Relaxed structures from a DFT study of AlH3(N(CH3)3) adsorbed on Ir(111) precovered with 2.5 Me-amd per nm²

They can include metastable forms and reference structures, such as a clean host or a free molecule. Learned potentials proposed many of the starting structures, and made any amorphous part.

A slab (AlC19H48Ir150N9), relaxed in rev-vdW-DF2 with the first 100 atoms held:
227
Lattice="13.643 0 0 -6.8215 11.8152 0 0 0 30" pbc="T T F"
Ir 1.364 0.788 6
Ir 4.093 0.788 6
Ir 6.821 0.788 6
Ir 9.55 0.788 6
Ir 12.279 0.788 6
Ir 0 3.151 6
Ir 2.729 3.151 6
Ir 5.457 3.151 6
Ir 8.186 3.151 6
Ir 10.914 3.151 6
Ir -1.364 5.514 6
Ir 1.364 5.514 6
Ir 4.093 5.514 6
Ir 6.822 5.514 6
Ir 9.55 5.514 6
Ir -2.729 7.877 6
Ir 0 7.877 6
Ir 2.729 7.877 6
Ir 5.457 7.877 6
Ir 8.186 7.877 6
Ir -4.093 10.24 6
Ir -1.364 10.24 6
Ir 1.364 10.24 6
Ir 4.093 10.24 6
Ir 6.822 10.24 6
Ir 0 0 8.228
Ir 2.729 0 8.228
Ir 5.457 0 8.228
Ir 8.186 0 8.228
Ir 10.914 0 8.228
Ir -1.364 2.363 8.228
Ir 1.364 2.363 8.228
Ir 4.093 2.363 8.228
Ir 6.822 2.363 8.228
Ir 9.55 2.363 8.228
Ir -2.729 4.726 8.228
Ir 0 4.726 8.228
Ir 2.729 4.726 8.228
Ir 5.457 4.726 8.228
Ir 8.186 4.726 8.228
Ir -4.093 7.089 8.228
Ir -1.364 7.089 8.228
Ir 1.364 7.089 8.228
Ir 4.093 7.089 8.228
Ir 6.821 7.089 8.228
Ir -5.457 9.452 8.228
Ir -2.729 9.452 8.228
Ir 0 9.452 8.228
Ir 2.729 9.452 8.228
Ir 5.457 9.452 8.228
Ir 0 1.575 10.456
Ir 2.729 1.575 10.456
Ir 5.457 1.575 10.456
Ir 8.186 1.575 10.456
Ir 10.914 1.575 10.456
Ir -1.364 3.938 10.456
Ir 1.364 3.938 10.456
Ir 4.093 3.938 10.456
Ir 6.822 3.938 10.456
Ir 9.55 3.938 10.456
Ir -2.729 6.301 10.456
Ir 0 6.301 10.456
Ir 2.729 6.301 10.456
Ir 5.457 6.301 10.456
Ir 8.186 6.301 10.456
Ir -4.093 8.665 10.456
Ir -1.364 8.665 10.456
Ir 1.364 8.665 10.456
Ir 4.093 8.665 10.456
Ir 6.821 8.665 10.456
Ir -5.457 11.027 10.456
Ir -2.729 11.027 10.456
Ir 0 11.027 10.456
Ir 2.729 11.027 10.456
Ir 5.457 11.027 10.456
Ir 1.364 0.788 12.684
Ir 4.093 0.788 12.684
Ir 6.821 0.788 12.684
Ir 9.55 0.788 12.684
Ir 12.279 0.788 12.684
Ir 0 3.151 12.684
Ir 2.729 3.151 12.684
Ir 5.457 3.151 12.684
Ir 8.186 3.151 12.684
Ir 10.914 3.151 12.684
Ir -1.364 5.514 12.684
Ir 1.364 5.514 12.684
Ir 4.093 5.514 12.684
Ir 6.822 5.514 12.684
Ir 9.55 5.514 12.684
Ir -2.729 7.877 12.684
Ir 0 7.877 12.684
Ir 2.729 7.877 12.684
Ir 5.457 7.877 12.684
Ir 8.186 7.877 12.684
Ir -4.093 10.24 12.684
Ir -1.364 10.24 12.684
Ir 1.364 10.24 12.684
Ir 4.093 10.24 12.684
Ir 6.822 10.24 12.684
Ir 2.73 0.021 14.904
Ir 5.473 0 14.915
Ir -1.363 2.361 14.87
Ir 1.372 2.362 14.904
Ir 4.083 2.363 14.931
Ir 6.82 2.377 14.905
Ir 9.548 2.381 14.906
Ir -2.729 4.731 14.906
Ir 0.015 4.719 14.909
Ir 2.724 4.714 14.93
Ir 5.46 4.731 14.917
Ir 8.188 4.715 14.939
Ir -1.377 7.077 14.907
Ir 1.369 7.101 14.912
Ir 4.102 7.078 14.905
Ir 6.815 7.096 14.938
Ir 9.556 7.072 14.915
Ir 2.715 9.442 14.908
Ir 5.457 9.447 14.907
Ir 8.172 9.441 14.894
Ir -2.727 9.453 14.87
Ir 0.006 9.452 14.908
Ir 1.352 11.81 14.905
Ir 4.104 11.803 14.902
Ir 6.809 11.8 14.901
Ir -0.042 1.562 17.04
Ir 10.93 1.577 17.046
Ir -1.351 3.906 17.038
Ir -4.072 8.691 17.049
Ir -1.389 8.662 17.048
Ir -5.432 11.035 17.033
Ir 2.749 11.048 17.045
Ir 5.464 1.547 17.061
Ir 8.194 1.541 17.057
Ir -0.004 6.305 17.052
Ir 2.701 6.313 17.061
Ir 8.194 6.321 17.059
Ir 4.05 8.68 17.053
Ir -2.731 11.007 17.054
Ir 2.704 1.546 17.199
Ir 1.326 3.925 17.196
Ir 4.015 3.893 17.153
Ir 6.916 3.875 17.193
Ir 9.599 3.958 17.21
Ir -2.725 6.311 17.192
Ir 5.451 6.438 17.2
Ir 1.36 8.682 17.189
Ir 6.863 8.718 17.192
Ir 0.01 11.022 17.197
Ir 5.456 11.032 17.192
H 7.072 3.747 18.846
H 3.82 3.775 18.784
H 5.398 6.681 18.846
Al 5.447 4.743 18.889
N 6.879 8.952 19.25
N 2.409 1.603 19.268
N 1.256 3.646 19.266
N 9.797 4.09 19.287
N -2.805 6.191 19.263
N 1.319 8.858 19.255
N 5.499 10.836 19.257
N 0.146 10.88 19.267
H 5.8 0.785 19.401
H 11.461 0.903 19.446
H 8.98 2.171 19.398
H 2.223 6.989 19.404
H -2.058 8.143 19.394
H 0.443 5.549 19.505
H -3.196 11.739 19.503
H -4.722 8.634 19.584
H 7.933 7.174 19.676
C 1.61 2.498 19.864
C 10.357 5.13 19.92
C 7.944 8.247 19.944
C 0.812 9.913 19.903
C 6.135 9.857 19.901
C 2.781 0.405 20.015
H -0.652 4.246 19.992
C 0.409 4.571 20.008
C -2.211 7.27 20.048
C 2.071 7.884 20.029
H -4.863 11.475 20.028
C 4.689 11.779 20.018
C 6.423 0.159 20.06
C 9.387 2.934 20.079
H 3.647 11.42 20.136
H 3.079 8.268 20.292
H 7.224 0.808 20.466
H -1.219 6.987 20.451
H 10.237 2.477 20.617
H 4.41 2.697 20.715
H 3.144 4.796 20.707
H 8.6 3.179 20.819
N 5.25 4.636 20.884
H -2.856 7.586 20.887
H -1.031 11.613 20.892
H 11.941 0.19 21.008
H 6.177 2.733 20.993
H 4.001 6.342 20.983
H 1.543 7.58 20.952
H 7.916 8.369 21.039
H 3.082 0.634 21.055
H 0.736 4.699 21.057
C 1.048 2.192 21.24
H 7.328 4.885 21.225
H 0.028 2.589 21.329
C 5.221 3.198 21.265
C 3.963 5.281 21.259
H 6.365 6.388 21.277
H 0.998 1.111 21.409
C 10.462 5.133 21.433
C 5.949 9.737 21.404
C 1.028 10.005 21.401
C 6.378 5.327 21.557
H 2.052 9.706 21.662
H 4.906 9.954 21.67
H -2.162 5.397 21.75
H 6.173 8.724 21.752
H 0.872 11.019 21.777
H 10.212 4.167 21.875
H 9.789 5.893 21.867
H 0.341 9.332 21.943
H 6.587 10.438 21.97
H 1.649 2.634 22.054
H 3.802 5.182 22.346
H 5.057 3.107 22.353
H 6.282 5.228 22.652

A slab (AlC19H48Ir150N9), relaxed in rev-vdW-DF2 with the first 100 atoms held:
227
Lattice="13.643 0 0 -6.8215 11.8152 0 0 0 30" pbc="T T F"
Ir 1.364 0.788 6
Ir 4.093 0.788 6
Ir 6.821 0.788 6
Ir 9.55 0.788 6
Ir 12.279 0.788 6
Ir 0 3.151 6
Ir 2.729 3.151 6
Ir 5.457 3.151 6
Ir 8.186 3.151 6
Ir 10.914 3.151 6
Ir -1.364 5.514 6
Ir 1.364 5.514 6
Ir 4.093 5.514 6
Ir 6.822 5.514 6
Ir 9.55 5.514 6
Ir -2.729 7.877 6
Ir 0 7.877 6
Ir 2.729 7.877 6
Ir 5.457 7.877 6
Ir 8.186 7.877 6
Ir -4.093 10.24 6
Ir -1.364 10.24 6
Ir 1.364 10.24 6
Ir 4.093 10.24 6
Ir 6.822 10.24 6
Ir 0 0 8.228
Ir 2.729 0 8.228
Ir 5.457 0 8.228
Ir 8.186 0 8.228
Ir 10.914 0 8.228
Ir -1.364 2.363 8.228
Ir 1.364 2.363 8.228
Ir 4.093 2.363 8.228
Ir 6.822 2.363 8.228
Ir 9.55 2.363 8.228
Ir -2.729 4.726 8.228
Ir 0 4.726 8.228
Ir 2.729 4.726 8.228
Ir 5.457 4.726 8.228
Ir 8.186 4.726 8.228
Ir -4.093 7.089 8.228
Ir -1.364 7.089 8.228
Ir 1.364 7.089 8.228
Ir 4.093 7.089 8.228
Ir 6.821 7.089 8.228
Ir -5.457 9.452 8.228
Ir -2.729 9.452 8.228
Ir 0 9.452 8.228
Ir 2.729 9.452 8.228
Ir 5.457 9.452 8.228
Ir 0 1.575 10.456
Ir 2.729 1.575 10.456
Ir 5.457 1.575 10.456
Ir 8.186 1.575 10.456
Ir 10.914 1.575 10.456
Ir -1.364 3.938 10.456
Ir 1.364 3.938 10.456
Ir 4.093 3.938 10.456
Ir 6.822 3.938 10.456
Ir 9.55 3.938 10.456
Ir -2.729 6.301 10.456
Ir 0 6.301 10.456
Ir 2.729 6.301 10.456
Ir 5.457 6.301 10.456
Ir 8.186 6.301 10.456
Ir -4.093 8.665 10.456
Ir -1.364 8.665 10.456
Ir 1.364 8.665 10.456
Ir 4.093 8.665 10.456
Ir 6.821 8.665 10.456
Ir -5.457 11.027 10.456
Ir -2.729 11.027 10.456
Ir 0 11.027 10.456
Ir 2.729 11.027 10.456
Ir 5.457 11.027 10.456
Ir 1.364 0.788 12.684
Ir 4.093 0.788 12.684
Ir 6.821 0.788 12.684
Ir 9.55 0.788 12.684
Ir 12.279 0.788 12.684
Ir 0 3.151 12.684
Ir 2.729 3.151 12.684
Ir 5.457 3.151 12.684
Ir 8.186 3.151 12.684
Ir 10.914 3.151 12.684
Ir -1.364 5.514 12.684
Ir 1.364 5.514 12.684
Ir 4.093 5.514 12.684
Ir 6.822 5.514 12.684
Ir 9.55 5.514 12.684
Ir -2.729 7.877 12.684
Ir 0 7.877 12.684
Ir 2.729 7.877 12.684
Ir 5.457 7.877 12.684
Ir 8.186 7.877 12.684
Ir -4.093 10.24 12.684
Ir -1.364 10.24 12.684
Ir 1.364 10.24 12.684
Ir 4.093 10.24 12.684
Ir 6.822 10.24 12.684
Ir 5.459 0.002 14.877
Ir 8.19 0.021 14.912
Ir -1.36 2.357 14.873
Ir 1.369 2.373 14.911
Ir 4.09 2.384 14.908
Ir 6.839 2.358 14.908
Ir 9.548 2.359 14.899
Ir 0 4.728 14.909
Ir 5.442 4.718 14.894
Ir 8.201 4.721 14.904
Ir 10.898 4.716 14.908
Ir -4.089 7.1 14.887
Ir -1.348 7.081 14.919
Ir 4.081 7.079 14.898
Ir 6.829 7.114 14.903
Ir -0.004 9.447 14.877
Ir 2.729 9.447 14.871
Ir -2.741 9.462 14.916
Ir 5.468 9.453 14.907
Ir -4.089 11.809 14.911
Ir 4.108 11.801 14.913
Ir 6.82 11.8 14.916
Ir 2.711 4.718 14.96
Ir 1.366 7.061 14.954
Ir -5.455 9.453 14.969
Ir -0.034 1.591 17.048
Ir 5.468 1.595 17.041
Ir 10.928 1.569 17.043
Ir -1.405 3.902 17.046
Ir 6.809 3.961 17.043
Ir -2.726 6.283 17.048
Ir 5.487 6.309 17.029
Ir 8.185 6.28 17.049
Ir 4.056 8.671 17.036
Ir 2.741 1.605 17.053
Ir -1.335 8.667 17.061
Ir 1.36 8.696 17.06
Ir 0.024 11.009 17.053
Ir 2.717 11.01 17.06
Ir 8.18 1.575 17.184
Ir 1.306 3.921 17.186
Ir 9.53 3.927 17.196
Ir 4.115 3.958 17.189
Ir -0.014 6.29 17.184
Ir 2.778 6.32 17.186
Ir -4.08 8.566 17.218
Ir 6.772 8.653 17.204
Ir 5.435 11.023 17.185
Ir -5.493 11.105 17.199
Ir -2.639 11.091 17.203
H -2.358 11.358 18.788
H -4.052 8.307 18.87
Al -4.04 10.241 18.945
H -5.638 11.258 18.865
N 1.032 3.984 19.239
N 4.156 4.18 19.247
N -0.033 6.063 19.25
N 3.064 6.25 19.244
N 8.268 1.713 19.252
N 9.437 3.74 19.256
N 6.509 8.751 19.285
N 5.463 10.845 19.257
H 6.893 0.158 19.404
H 11.748 1.038 19.448
H 4.908 2.246 19.447
H 2.205 2.277 19.42
H 10.14 5.69 19.436
H 1.877 7.96 19.421
H -0.593 8.055 19.445
H 7.723 7.074 19.563
H 6.003 6.754 19.784
C 8.937 2.677 19.895
C 0.37 4.953 19.876
C 3.741 5.287 19.877
C 5.818 9.728 19.898
C 11.674 0.106 20.029
C 7.625 0.672 20.045
C 1.433 2.811 19.998
C 4.902 3.191 20.015
C -0.646 7.124 20.034
C 2.646 7.427 19.999
C 6.797 7.502 19.98
H 0.585 2.105 20.13
H 5.963 3.486 20.146
C 10.074 4.78 20.052
H 3.482 8.136 20.136
H -1.718 6.921 20.228
H 3.776 11.732 20.206
H -2.537 4.498 20.334
H 1.522 11.714 20.386
H -1.594 10.678 20.638
H 3.55 0.649 20.724
H 7.094 1.086 20.922
H -2.102 8.989 20.904
N -3.683 10.396 20.927
H 12.178 0.265 21
H 4.451 3.005 21.008
H 1.852 3.07 20.988
H 9.498 5.021 20.964
H 2.217 7.166 20.983
H -0.128 7.296 20.994
H 1.853 0.257 21.122
H 6.929 7.619 21.068
C -2.268 10.028 21.211
C 0.054 4.762 21.348
C 4.088 5.441 21.346
C 5.374 9.589 21.346
C -3.921 11.811 21.322
C 9.155 2.556 21.39
H -4.392 8.458 21.396
H 4.334 9.932 21.442
H -0.243 3.722 21.54
H 5.12 5.114 21.529
H -5.623 9.75 21.454
H 9.121 1.511 21.712
H 10.136 2.961 21.67
H -0.766 5.408 21.673
H 4.004 6.479 21.679
H 5.417 8.556 21.699
C -4.583 9.498 21.691
H 8.391 3.111 21.962
H 3.432 4.826 21.985
H 0.928 4.979 21.985
H 5.972 10.212 22.033
H -2.073 10.135 22.291
H 3.124 0.124 22.394
H -4.404 9.618 22.773

A slab (AlC19H48Ir150N9), relaxed in rev-vdW-DF2 with the first 100 atoms held:
227
Lattice="13.643 0 0 -6.8215 11.8152 0 0 0 30" pbc="T T F"
Ir 1.364 0.788 6
Ir 4.093 0.788 6
Ir 6.821 0.788 6
Ir 9.55 0.788 6
Ir 12.279 0.788 6
Ir 0 3.151 6
Ir 2.729 3.151 6
Ir 5.457 3.151 6
Ir 8.186 3.151 6
Ir 10.914 3.151 6
Ir -1.364 5.514 6
Ir 1.364 5.514 6
Ir 4.093 5.514 6
Ir 6.822 5.514 6
Ir 9.55 5.514 6
Ir -2.729 7.877 6
Ir 0 7.877 6
Ir 2.729 7.877 6
Ir 5.457 7.877 6
Ir 8.186 7.877 6
Ir -4.093 10.24 6
Ir -1.364 10.24 6
Ir 1.364 10.24 6
Ir 4.093 10.24 6
Ir 6.822 10.24 6
Ir 0 0 8.228
Ir 2.729 0 8.228
Ir 5.457 0 8.228
Ir 8.186 0 8.228
Ir 10.914 0 8.228
Ir -1.364 2.363 8.228
Ir 1.364 2.363 8.228
Ir 4.093 2.363 8.228
Ir 6.822 2.363 8.228
Ir 9.55 2.363 8.228
Ir -2.729 4.726 8.228
Ir 0 4.726 8.228
Ir 2.729 4.726 8.228
Ir 5.457 4.726 8.228
Ir 8.186 4.726 8.228
Ir -4.093 7.089 8.228
Ir -1.364 7.089 8.228
Ir 1.364 7.089 8.228
Ir 4.093 7.089 8.228
Ir 6.821 7.089 8.228
Ir -5.457 9.452 8.228
Ir -2.729 9.452 8.228
Ir 0 9.452 8.228
Ir 2.729 9.452 8.228
Ir 5.457 9.452 8.228
Ir 0 1.575 10.456
Ir 2.729 1.575 10.456
Ir 5.457 1.575 10.456
Ir 8.186 1.575 10.456
Ir 10.914 1.575 10.456
Ir -1.364 3.938 10.456
Ir 1.364 3.938 10.456
Ir 4.093 3.938 10.456
Ir 6.822 3.938 10.456
Ir 9.55 3.938 10.456
Ir -2.729 6.301 10.456
Ir 0 6.301 10.456
Ir 2.729 6.301 10.456
Ir 5.457 6.301 10.456
Ir 8.186 6.301 10.456
Ir -4.093 8.665 10.456
Ir -1.364 8.665 10.456
Ir 1.364 8.665 10.456
Ir 4.093 8.665 10.456
Ir 6.821 8.665 10.456
Ir -5.457 11.027 10.456
Ir -2.729 11.027 10.456
Ir 0 11.027 10.456
Ir 2.729 11.027 10.456
Ir 5.457 11.027 10.456
Ir 1.364 0.788 12.684
Ir 4.093 0.788 12.684
Ir 6.821 0.788 12.684
Ir 9.55 0.788 12.684
Ir 12.279 0.788 12.684
Ir 0 3.151 12.684
Ir 2.729 3.151 12.684
Ir 5.457 3.151 12.684
Ir 8.186 3.151 12.684
Ir 10.914 3.151 12.684
Ir -1.364 5.514 12.684
Ir 1.364 5.514 12.684
Ir 4.093 5.514 12.684
Ir 6.822 5.514 12.684
Ir 9.55 5.514 12.684
Ir -2.729 7.877 12.684
Ir 0 7.877 12.684
Ir 2.729 7.877 12.684
Ir 5.457 7.877 12.684
Ir 8.186 7.877 12.684
Ir -4.093 10.24 12.684
Ir -1.364 10.24 12.684
Ir 1.364 10.24 12.684
Ir 4.093 10.24 12.684
Ir 6.822 10.24 12.684
Ir 5.444 0 14.911
Ir 8.187 0.021 14.904
Ir -1.362 2.364 14.871
Ir 1.383 2.35 14.904
Ir 4.088 2.357 14.925
Ir 6.832 2.367 14.937
Ir 9.542 2.366 14.907
Ir 0.001 4.744 14.909
Ir 2.742 4.718 14.9
Ir 5.458 4.727 14.914
Ir 8.186 4.716 14.936
Ir 10.898 4.716 14.916
Ir -1.343 7.075 14.91
Ir 1.373 7.083 14.912
Ir 4.104 7.079 14.9
Ir 6.817 7.098 14.936
Ir 9.546 7.085 14.881
Ir 0.023 9.439 14.909
Ir 2.718 9.441 14.906
Ir 8.178 9.443 14.9
Ir -2.723 9.473 14.909
Ir 5.459 9.451 14.908
Ir -4.09 11.813 14.9
Ir 4.108 11.806 14.902
Ir 6.809 11.804 14.903
Ir -0.02 1.586 17.05
Ir 10.949 1.572 17.041
Ir -1.383 8.661 17.047
Ir 4.056 8.68 17.05
Ir -5.455 11.028 17.025
Ir 0.013 11.018 17.045
Ir 2.734 11.031 17.041
Ir 5.478 1.548 17.061
Ir -1.36 3.912 17.054
Ir 1.324 3.94 17.053
Ir -2.728 6.316 17.061
Ir 2.739 6.291 17.054
Ir 8.232 6.323 17.065
Ir -4.074 8.656 17.057
Ir 2.708 1.522 17.198
Ir 8.198 1.562 17.198
Ir 3.975 3.873 17.165
Ir 6.875 3.915 17.163
Ir 9.568 3.936 17.211
Ir -0.006 6.305 17.202
Ir 5.456 6.445 17.187
Ir 1.354 8.661 17.189
Ir 6.859 8.719 17.205
Ir -2.719 11.016 17.191
Ir 5.461 11.04 17.189
H 3.785 3.668 18.781
H 5.453 6.711 18.82
H 6.968 3.874 18.857
Al 5.377 4.768 18.882
N 2.66 1.244 19.267
N 8.328 1.679 19.268
N 9.496 3.716 19.277
N 0.172 6.436 19.272
N 1.363 8.452 19.252
N 6.868 8.985 19.268
N 5.524 10.902 19.262
N -2.785 11.168 19.259
H 11.38 0.937 19.382
H -0.935 4.671 19.415
H -3.134 5.534 19.444
H 2.381 10.264 19.378
H 0.5 11.67 19.358
H 1.634 3.046 19.487
H -1.179 9.848 19.454
H -4.743 8.588 19.603
H 7.855 7.175 19.693
C 3.221 0.2 19.893
C 8.911 2.694 19.917
C 0.812 7.422 19.906
C 6.171 9.933 19.914
C 11.649 0.103 20.049
C 7.596 0.678 20.036
H 0.703 1.643 20.013
C 1.722 2.08 20.007
C 7.908 8.244 19.964
C 2.16 9.399 20.02
C 9.972 4.827 20.091
C -0.388 5.356 20.078
C -2.035 10.196 20.051
H 3.14 8.964 20.31
H -2.639 9.3 20.294
H 6.645 1.078 20.441
H 2.903 4.796 20.512
H 3.888 11.537 20.493
H 0.401 4.758 20.576
H 9.134 5.39 20.551
H 3.632 6.419 20.566
H 4.353 2.806 20.796
H -1.087 5.731 20.844
H 8.192 0.249 20.859
H 12.285 0.51 20.856
H 10.654 4.498 20.893
N 5.001 4.826 20.855
H 1.639 9.76 20.924
H 2.043 2.265 21.049
C 3.645 5.421 21.026
H -1.646 10.638 20.986
H 7.883 8.359 21.06
H 5.946 6.689 21.156
H 6.049 3.044 21.303
C 8.947 2.701 21.435
C 5.029 3.439 21.389
H 7.005 5.269 21.385
C 0.897 7.41 21.421
C 6.066 9.901 21.428
C -3.936 11.761 21.351
H 1.834 0.189 21.547
C 5.998 5.669 21.559
H -3.782 10.707 21.608
H 5.062 10.211 21.742
H 9.973 2.502 21.79
H 8.662 3.682 21.839
H 0.713 6.417 21.84
H 1.88 7.749 21.77
H 0.147 8.097 21.849
H 6.239 8.895 21.825
H 8.29 1.948 21.876
H 6.786 10.582 21.912
H 3.501 0.552 22.038
H 3.408 5.49 22.102
H 4.719 3.44 22.448
H 5.784 5.681 22.641

A slab (AlC19H48Ir150N9), relaxed in rev-vdW-DF2 with the first 100 atoms held:
227
Lattice="13.643 0 0 -6.8215 11.8152 0 0 0 35" pbc="T T F"
Ir 1.364 0.788 6
Ir 4.093 0.788 6
Ir 6.821 0.788 6
Ir 9.55 0.788 6
Ir 12.279 0.788 6
Ir 0 3.151 6
Ir 2.729 3.151 6
Ir 5.457 3.151 6
Ir 8.186 3.151 6
Ir 10.914 3.151 6
Ir -1.364 5.514 6
Ir 1.364 5.514 6
Ir 4.093 5.514 6
Ir 6.822 5.514 6
Ir 9.55 5.514 6
Ir -2.729 7.877 6
Ir 0 7.877 6
Ir 2.729 7.877 6
Ir 5.457 7.877 6
Ir 8.186 7.877 6
Ir -4.093 10.24 6
Ir -1.364 10.24 6
Ir 1.364 10.24 6
Ir 4.093 10.24 6
Ir 6.822 10.24 6
Ir 0 0 8.228
Ir 2.729 0 8.228
Ir 5.457 0 8.228
Ir 8.186 0 8.228
Ir 10.914 0 8.228
Ir -1.364 2.363 8.228
Ir 1.364 2.363 8.228
Ir 4.093 2.363 8.228
Ir 6.822 2.363 8.228
Ir 9.55 2.363 8.228
Ir -2.729 4.726 8.228
Ir 0 4.726 8.228
Ir 2.729 4.726 8.228
Ir 5.457 4.726 8.228
Ir 8.186 4.726 8.228
Ir -4.093 7.089 8.228
Ir -1.364 7.089 8.228
Ir 1.364 7.089 8.228
Ir 4.093 7.089 8.228
Ir 6.821 7.089 8.228
Ir -5.457 9.452 8.228
Ir -2.729 9.452 8.228
Ir 0 9.452 8.228
Ir 2.729 9.452 8.228
Ir 5.457 9.452 8.228
Ir 0 1.575 10.456
Ir 2.729 1.575 10.456
Ir 5.457 1.575 10.456
Ir 8.186 1.575 10.456
Ir 10.914 1.575 10.456
Ir -1.364 3.938 10.456
Ir 1.364 3.938 10.456
Ir 4.093 3.938 10.456
Ir 6.822 3.938 10.456
Ir 9.55 3.938 10.456
Ir -2.729 6.301 10.456
Ir 0 6.301 10.456
Ir 2.729 6.301 10.456
Ir 5.457 6.301 10.456
Ir 8.186 6.301 10.456
Ir -4.093 8.665 10.456
Ir -1.364 8.665 10.456
Ir 1.364 8.665 10.456
Ir 4.093 8.665 10.456
Ir 6.821 8.665 10.456
Ir -5.457 11.027 10.456
Ir -2.729 11.027 10.456
Ir 0 11.027 10.456
Ir 2.729 11.027 10.456
Ir 5.457 11.027 10.456
Ir 1.364 0.788 12.684
Ir 4.093 0.788 12.684
Ir 6.821 0.788 12.684
Ir 9.55 0.788 12.684
Ir 12.279 0.788 12.684
Ir 0 3.151 12.684
Ir 2.729 3.151 12.684
Ir 5.457 3.151 12.684
Ir 8.186 3.151 12.684
Ir 10.914 3.151 12.684
Ir -1.364 5.514 12.684
Ir 1.364 5.514 12.684
Ir 4.093 5.514 12.684
Ir 6.822 5.514 12.684
Ir 9.55 5.514 12.684
Ir -2.729 7.877 12.684
Ir 0 7.877 12.684
Ir 2.729 7.877 12.684
Ir 5.457 7.877 12.684
Ir 8.186 7.877 12.684
Ir -4.093 10.24 12.684
Ir -1.364 10.24 12.684
Ir 1.364 10.24 12.684
Ir 4.093 10.24 12.684
Ir 6.822 10.24 12.684
Ir 5.454 0.017 14.911
Ir 8.188 0.002 14.884
Ir 10.916 0 14.882
Ir -1.362 2.362 14.882
Ir 1.366 2.362 14.886
Ir 4.093 2.358 14.913
Ir 6.808 2.352 14.915
Ir 9.548 2.387 14.921
Ir 2.74 4.713 14.921
Ir 5.443 4.716 14.913
Ir 8.185 4.728 14.911
Ir 10.898 4.721 14.917
Ir 0.005 4.751 14.918
Ir -1.35 7.081 14.916
Ir 1.363 7.087 14.909
Ir 4.092 7.09 14.88
Ir 6.842 7.076 14.914
Ir 9.533 7.098 14.95
Ir -5.453 9.448 14.925
Ir -2.74 9.439 14.91
Ir 0.017 9.444 14.91
Ir 2.716 9.439 14.92
Ir 5.459 9.45 14.885
Ir -6.807 11.801 14.919
Ir -4.107 11.802 14.915
Ir 6.821 3.932 17.044
Ir -0.011 1.592 17.067
Ir 2.693 1.569 17.064
Ir 8.197 1.56 17.068
Ir 10.928 1.555 17.067
Ir -1.351 3.917 17.061
Ir 1.355 3.916 17.073
Ir -2.709 6.307 17.053
Ir 2.759 6.297 17.051
Ir 5.435 6.316 17.06
Ir -1.366 8.694 17.052
Ir 4.11 8.66 17.077
Ir 6.772 8.66 17.065
Ir -2.702 11.046 17.055
Ir 0.012 11.033 17.058
Ir 2.741 11.049 17.068
Ir 5.433 11.017 17.072
Ir 5.467 1.58 17.202
Ir 4.094 3.934 17.195
Ir 9.56 3.938 17.193
Ir -0.002 6.304 17.196
Ir 8.178 6.29 17.193
Ir -4.072 8.694 17.19
Ir 1.361 8.667 17.199
Ir -5.457 11.023 17.195
N 9.41 4.084 19.249
N 8.094 6.02 19.237
N -4.006 8.928 19.238
N 5.352 1.736 19.256
N 4.18 3.761 19.252
N 0.087 6.47 19.251
N 1.31 8.47 19.253
N -5.333 10.854 19.252
H -1.389 5.006 19.436
H 3.487 5.723 19.448
H -3.074 7.071 19.44
H 2.076 10.406 19.449
H 6.762 0.209 19.455
H -0.069 0.41 19.489
H 10.942 2.69 19.515
H 7.208 7.897 19.485
C 4.666 2.691 19.892
C 8.586 4.941 19.863
C 0.788 7.415 19.889
C -4.54 9.977 19.877
C 10.045 3.037 20.048
C 3.51 4.793 20.038
C -0.588 5.447 20.047
C 7.245 6.927 20.003
C -3.149 8.02 19.994
C 0.806 0.056 20.052
C 5.961 0.671 20.05
H 6.201 6.555 20.059
H -2.12 8.421 20.093
C 1.987 9.49 20.051
H 1.454 0.934 20.236
H 9.382 2.158 20.168
H 2.46 4.517 20.257
H 0.096 4.622 20.325
H 3.017 9.182 20.317
H -1.589 11.687 20.29
H 6.409 1.055 20.982
H 10.353 3.408 21.039
H 4.041 5.002 20.982
H -1.048 5.867 20.958
H 7.634 7.092 21.023
H -3.558 7.799 20.995
H 1.423 9.737 20.966
H -6.373 11.464 21.011
C 8.146 4.667 21.286
C -4.198 10.189 21.338
C 4.403 2.54 21.378
H 7.081 4.916 21.385
C 1.017 7.28 21.382
H 8.267 3.61 21.544
H -3.15 9.919 21.521
H 3.442 2.994 21.649
H -4.329 11.236 21.629
H 4.362 1.482 21.66
H 0.969 6.231 21.693
H 2.004 7.671 21.655
H 5.19 3.017 21.988
H 8.695 5.264 22.033
H 0.265 7.84 21.964
H -4.82 9.569 22.005
H 4.334 6.872 22.855
H 5.639 5.653 23.059
H 6.016 7.393 23.215
C 5.258 6.622 23.406
H 3.062 5.669 24.599
H 4.423 4.508 24.788
H 3.506 8.073 24.847
N 4.992 6.542 24.86
C 4.009 5.466 25.129
H 5.189 8.628 25.134
H 7.107 4.691 25.179
C 4.461 7.837 25.346
H 7.647 7.368 25.386
Al 6.756 6.111 25.858
H 3.823 5.41 26.208
H 4.304 7.777 26.429
H 6.224 6.099 27.372
